{"compound": "Ba3PbZr2O9", "space_group": "No. 164", "method": "MACE-MPA-0 (machine-learned potential)", "bulk modulus [GPa]": 132}
{"compound": "Al6As5Sb", "space_group": "No. 25", "system": "cell parameters taken from Ga6As5Sb", "method": "B3PW91", "calculated band gap [eV]": 1.99}
{"compound": "YPd3Al2", "space_group": "No. 191", "method": "BEEF-vdW", "remark": "without LO-TO splitting", "highest zone-center phonon frequency [cm⁻¹]": 347}
{"compound": "GeTiO4", "space_group": "No. 14", "method": "DFT-PBEsol", "formation energy [eV per atom]": -2.39}
{"compound": "MgZn2S3", "space_group": "No. 119", "system": "shear strain of +1.5% between the [001] and [110] directions", "method": "r2SCAN0", "calculated band gap [eV]": 4.62}
{"compound": "Ag2Te (silver telluride)", "space_group": "No. 63", "method": "DFT-PBEsol", "lowest optical phonon at the zone centre (negative if imaginary) [cm⁻¹]": 17.54}
{"compound": "Al2Cu2S2TeSe", "space_group": "No. 8", "method": "DFT-r2SCAN", "lowest optical phonon at the zone centre (negative if imaginary) [cm⁻¹]": 51.54}
{"compound": "ZrMoNbN3", "space_group": "No. 156", "method": "DFT-PBEsol", "density of states within about 0.2 eV of the Fermi level [states/eV per atom]": 0.500, "shear modulus (Hill average) [GPa]": 118.5, "Young's modulus (Hill average) [GPa]": 316.1, "elastic constant C11 [GPa]": 470.7, "elastic constant C12 [GPa]": 217.9, "elastic constant C13 [GPa]": 261.5}
{"compound": "ZnSnF6 (zinc hexafluorostannate)", "space_group": "No. 148", "method": "DFT (LDA)", "volume [Å³ per atom]": 10.3}
{"compound": "NaAlHf2O6", "space_group": "No. 146", "method": "DFT-PBEsol", "static dielectric constant": 17.3}
{"compound": "Zn2BiS", "space_group": "No. 166", "method": "r2SCAN+rVV10", "volume [Å³ per atom]": 20.0}
{"compound": "Cd2MgCaSe4", "space_group": "No. 10", "method": "PET-MAD-S 1.6+D3(BJ) (machine-learned potential)", "formation energy [eV per atom]": -1.27}